| Compound | Space group | System | Theory | Result |
|---|---|---|---|---|
| CsFrNaSb | P-3m1 | - | HSE06 hybrid DFT | atomic volume 48 Å³/atom |
| C4Si | R3m | +2.4% uniaxial strain along [0001] | MEAM (force field) | atomic volume 7 Å³/atom |
| Bi₂O₆Ra | P-31m | - | PET-MAD-S 1.6 (machine-learned potential) | atomic volume 18 Å³/atom |
| ordered BaAu₂SnSe₀.₅S₂.₅Te | P1 | on the lattice of Ba2Ag4Sn2SeS5Te2 | M06-SX | computed bandgap energy 1.0 eV |